Calculated properties

crystal & case & method & remark & result \\
\hline
am-Ga$_{2}$O$_{3}$ & O atom (neighbours Ga at 1.86 Å (which has 3 O), Ga at 1.89 Å (4 O), Ga at 2.05 Å (5 O); 1.7 Å from the defect) at an O vacancy (charge +1; the missing O was bonded to 3 Ga; nearest metals Ga at 1.7 Å, Ga at 1.7 Å, Ga at 1.8 Å, Ga at 3.7 Å and Ga at 3.7 Å) & HSE06 on r²SCAN geometries & a learned potential made the glass; this form is never the stable one in HSE06 & s-orbital spin population in the atom's PAW sphere 0.009 electrons; n$_{p}$↑ − n$_{p}$↓ within the atomic PAW sphere 0.073 electrons \\
am-InGaZnO$_{4}$ & In atom (neighbours O at 2.06, 2.13, 2.17, 2.19, 2.21 and 2.43 Å; nearest metal Ga at 3.02 Å; 4.19 Å from the defect) at an O vacancy (charge +1; the missing O was bonded to 1 Ga and 3 Zn; nearest metals Ga at 1.6 Å, Zn at 2.0 Å, Zn at 2.7 Å, Zn at 2.8 Å and Ga at 3.6 Å) & LAK on r²SCAN geometries & a learned potential made the glass; this form is never the stable one in HSE06 & s-orbital spin population in the atom's PAW sphere 0.001 electrons; n$_{p}$↑ − n$_{p}$↓ within the atomic PAW sphere 0.000 electrons; d contribution to the atomic spin moment inside the PAW sphere 0.000 electrons \\
indium zinc oxide (amorphous, 1 In per 2 Zn) & Zn atom (neighbours O at 1.96, 1.99, 2.03, 2.11 and 2.20 Å; H at 2.16 Å; nearest metal In at 2.94 Å; 2.16 Å from the defect) at interstitial H (charge 0; as H on metal; nearest metals Zn at 2.2 Å, In at 2.5 Å, In at 2.6 Å, In at 2.9 Å and Zn at 3.0 Å) & HSE06 on r²SCAN geometries & a learned potential made the glass; the structure isn't a minimum in HSE06; this form is never the stable one in HSE06 & s-orbital spin population in the atom's PAW sphere -0.005 electrons; n$_{p}$↑ − n$_{p}$↓ within the atomic PAW sphere -0.003 electrons; d contribution to the atomic spin moment inside the PAW sphere 0.016 electrons \\
amorphous indium gallium zinc oxide with an atomic ratio of In:Ga:Zn = 1:3:2 & Ga atom (neighbours O at 1.85, 1.88, 1.88 and 1.94 Å; nearest metal Ga at 2.89 Å; 2.43 Å from the defect) at interstitial H (charge 0; as H on metal; nearest metals Zn at 1.8 Å, Ga at 2.4 Å, Ga at 2.6 Å, Ga at 3.1 Å and Ga at 3.3 Å) & HSE06 on r²SCAN geometries & a learned potential made the glass; this form is never the stable one in HSE06 & s-orbital spin population in the atom's PAW sphere -0.002 electrons; n$_{p}$↑ − n$_{p}$↓ within the atomic PAW sphere -0.001 electrons; d contribution to the atomic spin moment inside the PAW sphere 0.003 electrons \\
amorphous In-Zn oxide (In:Zn = 1:3) & Zn atom (neighbours O at 1.87, 1.94, 2.00 and 2.10 Å; nearest metal Zn at 2.83 Å; 3.14 Å from the defect) at interstitial H (charge 0; as H on metal; nearest metals Zn at 1.7 Å, Zn at 2.0 Å, Zn at 2.0 Å, Zn at 2.7 Å and Zn at 3.1 Å) & r²SCAN & a learned potential made the glass; the structure isn't a minimum in HSE06; this form is never the stable one in HSE06 & s-orbital spin population in the atom's PAW sphere -0.001 electrons; n$_{p}$↑ − n$_{p}$↓ within the atomic PAW sphere -0.002 electrons; d contribution to the atomic spin moment inside the PAW sphere 0.004 electrons \\
amorphous indium gallium zinc oxide with an atomic ratio of In:Ga:Zn = 1:3:6 & Ga atom (neighbours O at 1.78, 1.82 and 1.84 Å; nearest metal Ga at 2.62 Å; 5.09 Å from the defect) at an O vacancy (charge +1; the missing O was bonded to 1 Ga and 3 Zn; nearest metals Zn at 2.1 Å, Zn at 2.2 Å, Zn at 2.5 Å, Ga at 2.5 Å and Ga at 3.1 Å) & LAK on r²SCAN geometries & a learned potential made the glass; this form is never the stable one in HSE06 & s-orbital spin population in the atom's PAW sphere 0.038 electrons; n$_{p}$↑ − n$_{p}$↓ within the atomic PAW sphere 0.086 electrons; d contribution to the atomic spin moment inside the PAW sphere 0.022 electrons \\
amorphous indium gallium zinc oxide with an atomic ratio of In:Ga:Zn = 5:1:6 & H atom (neighbours Zn at 1.75 Å (which has 3 O), Zn at 1.89 Å (3 O); nearest O at 2.49 and 2.60 Å; H at 1.96 Å) with the most spin in its sphere at an O vacancy holding two H (charge +1; as two H on metals; the missing O was bonded to 4 Zn; nearest metals Zn at 1.8 Å, Zn at 1.9 Å, Zn at 1.9 Å, Zn at 2.1 Å and Ga at 3.5 Å) & HSE06 on r²SCAN geometries & a learned potential made the glass; the structure isn't a minimum in HSE06; this form is never the stable one in HSE06 & s-orbital spin population in the atom's PAW sphere 0.201 electrons \\
gallium zinc oxide (amorphous, 1 Ga per 1 Zn) & Ga atom (neighbours O at 1.81, 1.81, 1.85 and 1.86 Å; nearest metal Zn at 2.86 Å; 4.75 Å from the defect) at an O vacancy (charge +1; the missing O was bonded to 1 Ga and 2 Zn; nearest metals Ga at 1.8 Å, Zn at 2.1 Å, Zn at 2.2 Å, Ga at 2.9 Å and Ga at 3.3 Å) & r²SCAN & a learned potential made the glass; this form is never the stable one in HSE06 & s-orbital spin population in the atom's PAW sphere 0.006 electrons; n$_{p}$↑ − n$_{p}$↓ within the atomic PAW sphere 0.008 electrons; d contribution to the atomic spin moment inside the PAW sphere 0.002 electrons \\
indium zinc oxide (amorphous, 1 In per 1 Zn) & In atom (neighbours O at 2.08, 2.10, 2.14, 2.27 and 2.32 Å; nearest metal In at 3.23 Å; 3.03 Å from the defect) at interstitial H (charge 0; as H on metal; nearest metals Zn at 1.7 Å, In at 2.1 Å, Zn at 2.4 Å, Zn at 2.9 Å and In at 3.0 Å) & LAK on r²SCAN geometries & a learned potential made the glass; the structure isn't a minimum in HSE06; this form is never the stable one in HSE06 & s-orbital spin population in the atom's PAW sphere -0.002 electrons; n$_{p}$↑ − n$_{p}$↓ within the atomic PAW sphere -0.002 electrons; d contribution to the atomic spin moment inside the PAW sphere 0.000 electrons \\
amorphous indium gallium zinc oxide with an atomic ratio of In:Ga:Zn = 3:1:2 & In atom (neighbours O at 2.04, 2.08, 2.08 and 2.14 Å; nearest metal In at 3.24 Å; 4.4 Å from the defect) at an O vacancy (charge +1; the missing O was bonded to 1 In, 1 Ga and 2 Zn; nearest metals In at 1.8 Å, Zn at 2.2 Å, Zn at 2.6 Å, Ga at 3.0 Å and Ga at 3.6 Å) & r²SCAN & a learned potential made the glass; this form is never the stable one in HSE06 & s-orbital spin population in the atom's PAW sphere 0.002 electrons; n$_{p}$↑ − n$_{p}$↓ within the atomic PAW sphere 0.001 electrons; d contribution to the atomic spin moment inside the PAW sphere 0.000 electrons \\
gallium zinc oxide (amorphous, 2 Ga per 1 Zn) & Zn atom (neighbours O at 1.93, 1.98, 2.04 and 2.09 Å; nearest metal Ga at 2.81 Å; 4.63 Å from the defect) at an O vacancy (charge +1; the missing O was bonded to 2 Ga and 1 Zn; nearest metals Ga at 1.9 Å, Zn at 2.3 Å, Ga at 2.4 Å, Ga at 2.9 Å and Ga at 3.3 Å) & r²SCAN & a learned potential made the glass; this form is never the stable one in HSE06 & s-orbital spin population in the atom's PAW sphere 0.002 electrons; n$_{p}$↑ − n$_{p}$↓ within the atomic PAW sphere 0.000 electrons; d contribution to the atomic spin moment inside the PAW sphere 0.003 electrons \\
amorphous indium gallium zinc oxide with an atomic ratio of In:Ga:Zn = 3:2:1 & In atom (neighbours O at 2.03, 2.11, 2.21 and 2.62 Å; nearest metal Ga at 3.37 Å; 1.85 Å from the defect) with the most spin in its sphere at an O vacancy (charge +1; the missing O was bonded to 2 In and 1 Ga; nearest metals In at 1.8 Å, In at 2.1 Å, Ga at 2.3 Å, In at 3.0 Å and Ga at 3.4 Å) & r²SCAN & a learned potential made the glass; it may ionize in a larger cell; this form is never the stable one in HSE06 & s-orbital spin population in the atom's PAW sphere 0.141 electrons; n$_{p}$↑ − n$_{p}$↓ within the atomic PAW sphere 0.087 electrons; d contribution to the atomic spin moment inside the PAW sphere 0.000 electrons \\
amorphous indium gallium zinc oxide with an atomic ratio of In:Ga:Zn = 1:2:1 & O atom (neighbours Ga at 1.83 Å (which has 4 O), Ga at 1.91 Å (3 O), Ga at 1.92 Å (4 O); 2.87 Å from the defect) at an O vacancy (charge +1; the missing O was bonded to 2 Ga and 1 Zn; nearest metals Ga at 1.6 Å, Zn at 2.6 Å, Ga at 2.7 Å, Ga at 2.9 Å and Ga at 3.1 Å) & LAK on r²SCAN geometries & a learned potential made the glass; this form is never the stable one in HSE06 & s-orbital spin population in the atom's PAW sphere 0.009 electrons; n$_{p}$↑ − n$_{p}$↓ within the atomic PAW sphere 0.049 electrons \\
amorphous indium gallium zinc oxide with an atomic ratio of In:Ga:Zn = 2:1:2 & In atom (neighbours O at 2.00, 2.05, 2.13 and 2.18 Å; nearest metal Zn at 3.15 Å; 2.49 Å from the defect) at an O vacancy (charge +1; the missing O was bonded to 1 In and 3 Zn; nearest metals Zn at 1.5 Å, Zn at 2.1 Å, In at 2.5 Å, Zn at 3.5 Å and Ga at 3.6 Å) & HSE06 on r²SCAN geometries & a learned potential made the glass; it may ionize in a larger cell; this form is never the stable one in HSE06 & s-orbital spin population in the atom's PAW sphere 0.014 electrons; n$_{p}$↑ − n$_{p}$↓ within the atomic PAW sphere 0.013 electrons; d contribution to the atomic spin moment inside the PAW sphere 0.006 electrons \\
gallium zinc oxide (amorphous, 1 Ga per 2 Zn) & Ga atom (neighbours O at 1.79, 1.82 and 1.86 Å; nearest metal Zn at 3.16 Å; 1.85 Å from the defect) with the most spin in its sphere at an O vacancy (charge +1; the missing O was bonded to 1 Ga and 2 Zn; nearest metals Ga at 1.9 Å, Zn at 2.2 Å, Zn at 2.3 Å, Zn at 3.3 Å and Zn at 3.4 Å) & LAK on r²SCAN geometries & a learned potential made the glass; this form is never the stable one in HSE06 & s-orbital spin population in the atom's PAW sphere 0.073 electrons; n$_{p}$↑ − n$_{p}$↓ within the atomic PAW sphere 0.087 electrons; d contribution to the atomic spin moment inside the PAW sphere 0.007 electrons \\
amorphous indium gallium zinc oxide with an atomic ratio of In:Ga:Zn = 3:1:1 & O atom (neighbours Ga at 1.86 Å (which has 4 O), Ga at 1.91 Å (3 O), In at 2.07 Å (5 O); 2.64 Å from the defect) at an O vacancy holding one H (charge 0; as H on metal; the missing O was bonded to 3 In and 1 Ga; nearest metals Ga at 1.6 Å, In at 2.3 Å, In at 2.5 Å, In at 3.6 Å and Ga at 3.8 Å) & HSE06 on r²SCAN geometries & a learned potential made the glass; it may ionize in a larger cell; this form is never the stable one in HSE06 & s-orbital spin population in the atom's PAW sphere 0.015 electrons; n$_{p}$↑ − n$_{p}$↓ within the atomic PAW sphere 0.046 electrons \\
indium gallium oxide (amorphous, 1 In per 1 Ga) & In atom (neighbours O at 2.05, 2.05, 2.08 and 2.25 Å; nearest metal Ga at 3.03 Å; 1.97 Å from the defect) with the most spin in its sphere at an O vacancy (charge +1; the missing O was bonded to 3 In; nearest metals In at 2.0 Å, In at 2.0 Å, In at 2.4 Å, Ga at 3.2 Å and In at 3.5 Å) & HSE06 on r²SCAN geometries & a learned potential made the glass; this form is never the stable one in HSE06 & s-orbital spin population in the atom's PAW sphere 0.073 electrons; n$_{p}$↑ − n$_{p}$↓ within the atomic PAW sphere 0.051 electrons; d contribution to the atomic spin moment inside the PAW sphere 0.013 electrons \\
amorphous indium gallium zinc oxide with an atomic ratio of In:Ga:Zn = 1:1:2 & Zn atom (neighbours O at 1.95, 1.99, 2.06 and 2.12 Å; nearest metal Zn at 2.86 Å; 2.29 Å from the defect) at interstitial H (charge 0; as H on metal; nearest metals Zn at 1.7 Å, Zn at 2.3 Å, In at 2.7 Å, Ga at 2.7 Å and Zn at 3.0 Å) & r²SCAN & a learned potential made the glass; this form is never the stable one in HSE06 & s-orbital spin population in the atom's PAW sphere -0.004 electrons; n$_{p}$↑ − n$_{p}$↓ within the atomic PAW sphere -0.004 electrons; d contribution to the atomic spin moment inside the PAW sphere 0.005 electrons \\
amorphous indium gallium zinc oxide with an atomic ratio of In:Ga:Zn = 10:1:1 & In atom (neighbours O at 2.04, 2.05 and 2.09 Å; nearest metal Ga at 3.31 Å; 1.66 Å from the defect) with the most spin in its sphere at an O vacancy (charge +1; the missing O was bonded to 3 In; nearest metals In at 1.7 Å, In at 2.2 Å, In at 2.3 Å, In at 3.2 Å and In at 3.6 Å) & HSE06 on r²SCAN geometries & a learned potential made the glass; this form is never the stable one in HSE06 & s-orbital spin population in the atom's PAW sphere 0.129 electrons; n$_{p}$↑ − n$_{p}$↓ within the atomic PAW sphere 0.096 electrons; d contribution to the atomic spin moment inside the PAW sphere 0.005 electrons \\
amorphous indium gallium zinc oxide with an atomic ratio of In:Ga:Zn = 4:1:1 & O atom (neighbours Ga at 1.85 Å (which has 4 O), Zn at 1.97 Å (4 O), Zn at 2.05 Å (4 O), Zn at 2.24 Å (4 O); H at 1.86 Å; 1.87 Å from the defect) at interstitial H (charge 0; as H on metal; nearest metals Zn at 1.8 Å, Zn at 2.3 Å, Zn at 2.3 Å, Ga at 2.3 Å and Ga at 2.5 Å) & LAK on r²SCAN geometries & a learned potential made the glass; the structure isn't a minimum in HSE06; this form is never the stable one in HSE06 & s-orbital spin population in the atom's PAW sphere 0.009 electrons; n$_{p}$↑ − n$_{p}$↓ within the atomic PAW sphere 0.183 electrons \\
amorphous indium gallium zinc oxide with an atomic ratio of In:Ga:Zn = 1:4:1 & Ga atom (neighbours O at 1.91, 1.94, 1.94, 1.94 and 2.03 Å; nearest metal Ga at 2.87 Å; 2.43 Å from the defect) at an O vacancy (charge +1; the missing O was bonded to 2 Ga; nearest metals Ga at 1.9 Å, Ga at 2.4 Å, Zn at 2.7 Å, Ga at 2.9 Å and Zn at 3.0 Å) & HSE06 on r²SCAN geometries & a learned potential made the glass; this form is never the stable one in HSE06 & s-orbital spin population in the atom's PAW sphere 0.003 electrons; n$_{p}$↑ − n$_{p}$↓ within the atomic PAW sphere 0.006 electrons; d contribution to the atomic spin moment inside the PAW sphere 0.004 electrons \\
amorphous Ga-Zn oxide (Ga:Zn = 1:5) & O atom (neighbours Ga at 1.84 Å (which has 3 O), Zn at 1.92 Å (3 O), Zn at 1.94 Å (4 O); 2.8 Å from the defect) at an O vacancy (charge +1; the missing O was bonded to 1 Ga and 3 Zn; nearest metals Ga at 1.8 Å, Zn at 2.3 Å, Zn at 2.3 Å, Zn at 2.4 Å and Zn at 3.5 Å) & HSE06 on r²SCAN geometries & a learned potential made the glass; this form is never the stable one in HSE06 & s-orbital spin population in the atom's PAW sphere 0.006 electrons; n$_{p}$↑ − n$_{p}$↓ within the atomic PAW sphere 0.099 electrons \\